Simulation summary

Within LAK on r2SCAN geometries, a Ga atom (bonded to 4 O; 3.42 Å from the defect) at an O vacancy holding one H (charge -1; as H on metal; the missing O was bonded to 2 Ga and 2 Zn; nearest metals Zn at 1.8 Å, Zn at 2.2 Å, Ga at 2.7 Å, Ga at 3.1 Å and Ga at 3.4 Å) in non-crystalline In–Ga–Zn oxide with [In]:[Ga]:[Zn] = 1:3:6 (remark: such values missed their lab check; a learned potential made the glass; it may ionize in a larger cell; metals trap two of the electrons, and in HSE06 such forms are almost never as stable as charge +1) is found to have a quadrupole coupling C_Q of ⁷¹Ga of -14.0 MHz.

The (In$_{Zn}$ + N$_{O}$) complex in wurtzite zinc(II) oxide (charge +1, spin 1/2, about C1 symmetry, nucleus: O with 4 Zn at 1.97 to 1.99 Å, 3.12 Å from the atom with the most spin) was studied in HSE06, where its isotropic ¹⁷O hyperfine coupling a equals -10.8 MHz, its axial ¹⁷O hyperfine coupling b (A∥ = a + 2b) equals -7.52 MHz, its quadrupole coupling eQVzz/h of ¹⁷O equals -0.53 MHz, its field-gradient asymmetry η equals 0.82, its net spin on the atom (in its Voronoi cell) equals 0.042 electrons and its net s spin on the atom (in its PAW sphere) equals 0.002 electrons.

The removal of one surface atom as H2O(g) on rearranged form of hydroxylated tetragonal SrTiO3(001), SrO-ended, with OH that bridge two Sr and lattice OH, after adsorbing 5.0 HF per nm² (1.21 nm² cell) was studied in r2SCAN+rVV10 (remark: not checked against measurements; a rebuilt layer, which a real surface needn't reach; an upper bound), where its removal energy (at the easiest site found, with any ligands taken from the surface) equals 0.85 eV.

the gas-phase reaction Zn(Me-amd)2 → Zn(Me-amd) + Me-amd (Me-amd: N,N'-dimethylacetamidinato) was studied in a collision-limit estimate on ωB97M(2)//PBE0-D3(BJ) (remark: not checked against measurements), where its log10 of an upper bound on the high-pressure rate constant in s⁻¹ (200 °C) equals -19.8, its log10 of an upper bound on the high-pressure rate constant in s⁻¹ (300 °C) equals -12.7 and its log10 of an upper bound on the high-pressure rate constant in s⁻¹ (400 °C) equals -7.7.

Within HSE06 on r2SCAN geometries, Fe on In's site at the In core of the 30° Shockley partial in InP [F-43m] (Burgers vector 1/6⟨112⟩, line along ⟨110⟩, glide plane (111), core structure: glide set, with its core atoms paired along the line, one defect per 16.7 Å of line) (remark: the same calculation in r2SCAN missed its lab check in Si) is found to have a binding energy to the dislocation (positive if they attract, charge 0) of 0.45 eV.

Within optB88-vdW//rev-vdW-DF2, AlCl₂F* → AlClF* + Cl* on the Al-terminated Ni₂Al₃(101̄1) surface (remark: this method puts whole depositions too far uphill) is found to have a reaction energy (each species adsorbed separately) of 0.16 eV.

vacancy-compensated Sr-doped Pca2₁ Hf$_{0.5}$Zr$_{0.5}$O$_{2}$, Sr on 3.12% of cation sites and vacancies on 1.56% of O sites (on a (111) polar-phase template at 0% epitaxial strain, in its own energetically favored orientation, one Zr$_{16}$Hf$_{15}$SrO$_{63}$ quasirandom configuration) was studied in r2SCAN+rVV10, where its effective coordination number of Sr equals 6.3, its mean bond length of Sr equals 2.441 Å, its effective coordination number of Hf equals 6.7, its mean bond length of Hf equals 2.129 Å, its effective coordination number of Zr equals 6.6 and its mean bond length of Zr equals 2.143 Å.

Within r2SCAN, a recoiling N atom in GaN [P63mc] (wurtzite structure, bonded to 4 Ga, 192-atom cell at 0 K, kicked along [0.11 0.08 -0.19 -1], 10° from pointing at a bonded neighbour, on a line that passes 0.3 Å from the Ga atom 1.9 Å ahead, one trajectory after a recoil of 32.6 eV) (remark: not checked against measurements) is found to have an energy stored in the relaxed damage of 8.18 eV.